amorphous Ga30Ge14As6Te50 by r²SCAN (remark: a learned potential made the glass) -> εs 17.1
a-Se53Ag24Sb13Si10 by r²SCAN (remark: a learned potential made the glass) -> εs 19.2
a-Si0.45N0.55 (ρ = 3.076 g/cm³) by r²SCAN (remark: a learned potential made the glass) -> εs 8.80
a-Si0.84Al0.16O0.61N0.87 by r²SCAN (remark: a learned potential made the glass) -> εs 7.39
a-Al2O3-HfO2-Sc2O3 (38.7 mol% HfO2 and 11.3 mol% Sc2O3, balance Al2O3) by r²SCAN (remark: a learned potential made the glass) -> εs 12.8
amorphous Ge30Sb11S59 by r²SCAN (remark: a learned potential made the glass) -> εs 11.6
amorphous Hf83Ba17 oxide by r²SCAN (remark: a learned potential made the glass) -> εs 17.5
amorphous Al80Y20 oxide by r²SCAN (remark: a learned potential made the glass) -> εs 9.72